First-principles data

## Ir2CuPtAl4 in C222, No. 21
LDA results
E_form: -0.81 eV atom⁻¹

## NaGa4 in I4/mmm, No. 139
PBEsol results
E_form: -0.15 eV atom⁻¹

## SrScAgS3 in Cmcm
r2SCAN results
E_form: -1.74 eV atom⁻¹

## stannous selenide in P63mc, No. 186
rVV10 results
E_form: -0.39 eV atom⁻¹
measured: SnSe (SOL-B): formation enthalpy -22.6 kcal/mol (298 K)